Calculated properties

DFT (r2SCAN) gives N1 Sc8 Se7 [I4/mmm] (pair in the far arrangement) a minimum distance between the two nitrogen atoms of 5.396 Å.

DFT (LDA) predicts that neutral antisite vanadium on the Nb sublattice in Ge2 Nb1 Sb2 V1 [P4mm] (calculated in a cell of 24 atoms) has a DOS near EF (about ±0.4 eV) of 0.402 states/eV per atom.

r2SCAN+D3(BJ) predicts that a (110)-oriented Cu1 O6 Y3 surface [P-1] (t_film = 8.6 Å) has a CBM depth below vacuum of 4.6 eV.

DFT-PBEsol gives O-site Cl (next to 2 Ag) in Ag1 Ba2 O3 [Immm] (1 out of 15) a substitutional energy of 1.4 eV.

DFT (r2SCAN) predicts that Ga1 N4 Sc1 Y2 [C2/m] has a calculated smallest direct gap of 1.744 eV.

HLE17 gives Te1 Ti1 [P4/nmm] a DOS near EF (about ±0.4 eV) of 0.763 states/eV per atom.

r2SCAN+D4 gives a neutral vacant Zn site (next to 1 As and 3 Br) in As1 Br2 I1 Zn3 [Pm] (calculated in a cell of 28 atoms) (remark: doubtful: the moment doesn't fit the electron count, so bands are partly filled on this k-mesh) a net magnetic moment of the simulation cell (spin only) of 1.63 μB and a highest spin magnetic moment among all atomic sites of 0.493 μB.

HISS+SOC gives I2 S1 Sb2 Se1 [Pm] a calculated smallest direct gap of 1.768 eV and a mh* (harmonic average over directions) of 0.869 m0.

DFT-PBEsol gives Ga1 Pd2 Sc2 [Immm] a DOS near EF (about ±0.2 eV) of 0.670 states/eV per atom, a G_VRH of 29.21 GPa, an E_VRH of 81.05 GPa, a Hill-averaged Poisson ratio of 0.387, a polycrystalline longitudinal sound velocity of 4.766 km s⁻¹ and a S-wave velocity of the polycrystalline material of 2.045 km s⁻¹.

DFT (LDA) gives Se4 Sn1 Ti1 [P2/c] a DOS near EF (about ±0.4 eV) of 0.300 states/eV per atom.

BEEF-vdW predicts that a neutral Al vacancy in UPd2Al3 [P6/mmm] (36-atom cell) (remark: not the ground state) has a DOS near EF (about ±0.4 eV) of 1.036 states/eV per atom, a spin polarization near EF of 54.74 %, a net magnetic moment of the simulation cell (spin only) of 14.48 μB and a highest spin magnetic moment among all atomic sites of 2.285 μB.

WC predicts that Ag1 Cu1 Se4 Y2 [Pm] (remark: doubtful: it includes the strain energy of another functional's geometry) has an E_mix (ref. YCuSe2 and YAgSe2, both P2/m) of 7.980 meV/atom.